DFT results

tetragonal PbGeO2 (P4/nmm, No. 129) by rev-vdW-DF2 -> stiffness matrix element C11 82.72 GPa, stiffness matrix element C12 82.81 GPa, stiffness matrix element C13 13.46 GPa, stiffness matrix element C33 30.55 GPa, stiffness matrix element C44 19.68 GPa